Simulation summary

PBE+D3(BJ) predicts that NbS8W3 (#187) has a formation energy of -0.99 eV/atom. DFT-PBEsol predicts that Ga2InP3 (#156) (-1% uniaxial strain along [0001]) has a mean transverse strain of 0.220 %.